With GFN1-xTB (tight binding), we obtain for Cu6Pt [R-3m] (-3% biaxial strain in the (0001) plane, other dimensions held) an elastic strain energy of 18.03 meV atom⁻¹ and an average in-plane stress (tensile positive) of -7.316 GPa.
Calculations on CoMnSb4 [P2/m] with PBE yield a theoretical energy band gap of 0.0 eV.
Calculations on ordered Co2Ge0.5Si0.5 [Pmc21] with PBEsol yield a density of states N(E) averaged over approximately EF ± 0.4 eV of 1.071 states/eV per atom, a spin polarization near the Fermi level of -8.85 % and a max. atomic spin moment ms of 0.410 Bohr magnetons.
Calculations on ordered Si0.5Sn0.5 [Fm-3m] with PBEsol yield a ΔHf of 0.3 eV/atom.